Relaxed structures from a DFT study of Mg on Ga's site next to a vacancy of P in GaP (F-43m)

They can include metastable forms, forms that only their symmetry keeps from distorting, and reference structures, such as a clean host or a free molecule. Many lattices were held, and may come from another functional. Learned potentials proposed many of the starting structures, and made any amorphous part.

A supercell with the defect (107 Ga, 1 Mg and 107 P atoms, charge -2), relaxed in r2SCAN:
215
Lattice="0 0 16.3558 0 16.3559 0 -16.3559 0 0" pbc="T T T"
Ga -13.656 2.685 0.035
Ga -0.009 5.434 0.007
Ga -10.919 5.461 0.005
Ga -13.649 8.194 0.004
Ga -8.161 8.182 0.002
Ga -2.71 8.197 0.012
Ga -5.428 10.941 0.008
Ga -16.352 10.992 0.031
Ga -8.183 13.634 0.002
Ga -10.915 16.35 0.006
Ga -2.795 14.032 0.333
Mg -0.172 15.964 0.391
P -4.136 1.374 1.325
P -14.982 1.328 1.396
P -9.546 1.369 1.362
P -12.271 4.086 1.363
P -6.82 4.098 1.354
P -1.366 4.058 1.358
P -15.002 6.813 1.363
P -9.53 6.814 1.361
P -4.078 6.82 1.362
P -12.247 9.52 1.364
P -6.799 9.557 1.364
P -1.356 9.572 1.366
P -14.94 12.269 1.395
P -9.541 12.262 1.364
P -4.084 12.314 1.388
P -12.27 14.99 1.366
P -6.822 14.997 1.359
Ga -2.797 16.025 2.325
Ga -0.027 13.939 2.414
Ga -8.183 -0.002 2.722
Ga -16.348 2.665 2.717
Ga -10.9 2.735 2.732
Ga -5.459 2.723 2.711
Ga -13.648 5.435 2.726
Ga -2.712 5.437 2.711
Ga -8.167 5.46 2.724
Ga -10.904 8.159 2.726
Ga -5.43 8.194 2.724
Ga -0.002 8.193 2.722
Ga -13.61 10.899 2.717
Ga -8.19 10.892 2.727
Ga -2.688 10.966 2.742
Ga -10.911 13.632 2.724
Ga -13.612 0.022 2.764
Ga -5.495 13.603 2.753
P -1.417 1.175 3.889
P -1.274 12.389 3.967
P -4.085 14.968 4.042
P -12.231 1.374 4.115
P -6.818 1.363 4.084
P -15.017 4.074 4.092
P -9.529 4.1 4.091
P -4.078 4.069 4.072
P -12.279 6.804 4.09
P -6.792 6.819 4.086
P -1.362 6.815 4.082
P -14.987 9.548 4.086
P -9.543 9.522 4.095
P -4.066 9.567 4.08
P -6.849 12.246 4.11
P -12.25 12.257 4.099
P -14.941 14.96 4.085
P -9.541 14.992 4.094
Ga -2.699 2.611 5.331
Ga -13.636 2.721 5.448
Ga -5.428 5.443 5.443
Ga -0.006 5.442 5.448
Ga -2.714 8.193 5.443
Ga -0.008 10.974 5.382
Ga -2.688 13.614 5.39
Ga -16.353 16.324 5.363
Ga -5.429 16.348 5.415
Ga -10.891 0.002 5.47
Ga -8.173 2.726 5.453
Ga -10.908 5.45 5.453
Ga -13.642 8.177 5.452
Ga -8.166 8.171 5.452
Ga -10.9 10.899 5.457
Ga -5.443 10.904 5.452
Ga -13.611 13.638 5.457
Ga -8.19 13.629 5.464
P -15.018 1.347 6.781
P -4.073 1.348 6.788
P -9.528 1.368 6.828
P -1.378 4.034 6.758
P -12.273 4.087 6.818
P -6.802 4.092 6.811
P -15.003 6.809 6.819
P -9.539 6.813 6.815
P -4.074 6.818 6.807
P -12.271 9.536 6.82
P -6.804 9.537 6.818
P -1.345 9.571 6.785
P -14.987 12.27 6.808
P -9.543 12.261 6.834
P -4.066 12.275 6.789
P -12.247 14.992 6.835
P -6.799 14.992 6.8
P -1.356 14.99 6.784
Ga -10.913 2.723 8.182
Ga -5.43 2.721 8.159
Ga -0.006 2.712 8.158
Ga -13.639 5.447 8.183
Ga -8.174 5.45 8.176
Ga -2.715 5.43 8.15
Ga -10.904 8.177 8.179
Ga -5.437 8.177 8.179
Ga -0.007 8.188 8.167
Ga -13.642 10.904 8.179
Ga -8.166 10.903 8.184
Ga -2.714 10.913 8.163
Ga -10.904 13.63 8.196
Ga -5.429 13.632 8.162
Ga -0.002 13.634 8.163
Ga -2.71 16.344 8.159
Ga -13.649 16.352 8.161
Ga -8.162 16.354 8.174
P -12.289 1.362 9.536
P -6.802 1.367 9.531
P -1.362 1.357 9.538
P -15.007 4.079 9.539
P -9.544 4.09 9.539
P -4.078 4.089 9.533
P -12.271 6.813 9.543
P -6.81 6.818 9.538
P -1.365 6.814 9.541
P -15.003 9.537 9.547
P -9.539 9.541 9.543
P -4.074 9.549 9.538
P -6.792 12.27 9.537
P -1.362 12.273 9.541
P -15.002 14.993 9.542
P -9.53 14.995 9.542
P -4.078 14.994 9.536
P -12.279 12.266 9.552
Ga -5.445 0.003 10.899
Ga -13.656 2.712 10.919
Ga -8.176 2.726 10.896
Ga -2.721 2.724 10.907
Ga -10.91 5.448 10.908
Ga -0.011 5.438 10.917
Ga -5.442 5.458 10.898
Ga -13.639 8.172 10.909
Ga -8.174 8.18 10.906
Ga -2.714 8.206 10.925
Ga -10.908 10.903 10.906
Ga -5.427 10.913 10.913
Ga -0.005 10.908 10.913
Ga -13.648 13.63 10.921
Ga -8.166 13.632 10.896
Ga -2.712 13.645 10.919
Ga -0.009 16.348 10.922
Ga -10.919 16.351 10.895
P -9.559 1.371 12.249
P -15.004 1.347 12.295
P -4.095 1.369 12.259
P -12.283 4.089 12.267
P -6.816 4.1 12.256
P -1.353 4.059 12.297
P -15.007 6.816 12.276
P -9.544 6.817 12.265
P -4.078 6.823 12.267
P -12.273 9.537 12.268
P -6.802 9.545 12.264
P -1.378 9.598 12.322
P -15.017 12.264 12.282
P -9.529 12.264 12.256
P -4.077 12.284 12.287
P -12.271 14.993 12.269
P -6.82 15.002 12.258
P -1.366 14.998 12.298
Ga -8.2 0.004 13.611
Ga -10.921 2.723 13.633
Ga -5.454 2.735 13.62
Ga -13.656 5.436 13.643
Ga -2.721 5.449 13.631
Ga -8.176 5.459 13.629
Ga -10.913 8.174 13.633
Ga -5.43 8.197 13.634
Ga -0.005 8.198 13.643
Ga -13.636 10.907 13.634
Ga -8.172 10.903 13.629
Ga -10.9 13.624 13.62
Ga -5.458 13.645 13.633
Ga -2.73 0.037 13.66
Ga -0.043 2.645 13.711
Ga -2.698 11.024 13.745
Ga -16.348 13.639 13.691
Ga -13.656 16.32 13.671
P -12.274 1.359 14.997
P -6.864 1.395 14.961
P -15.004 4.061 15.008
P -9.559 4.107 14.985
P -4.095 4.097 14.987
P -12.289 6.819 14.994
P -6.802 6.825 14.988
P -1.362 6.818 14.999
P -9.528 9.528 14.988
P -15.018 9.575 15.008
P -4.073 9.568 15.007
P -12.231 12.241 14.981
P -6.817 12.272 14.992
P -14.981 14.96 15.027
P -9.546 14.994 14.987
P -4.135 15.031 14.983
P -1.355 1.259 15.097
P -1.417 12.466 15.181
Ga -5.505 0.042 16.314
Ga -2.73 2.696 16.319
Ga -13.612 13.592 16.334
Ga -8.2 2.744 16.351
Ga -5.445 5.457 16.353
Ga -10.891 10.886 16.353
